| crystal | space group | method | remark | result |
|---|---|---|---|---|
| Mg3Sn5 | Pmmm, no. 47 | DFT-PBEsol | doubtful: it relaxed to a cell whose proportions differ from the given one's by over 8% | calculated band gap 0.00 eV |
| ordered In0.8Ga0.2As0.8P0.2 | R3m, no. 160 | PET-OMAD-S (machine-learned potential) | - | compression modulus 57 GPa |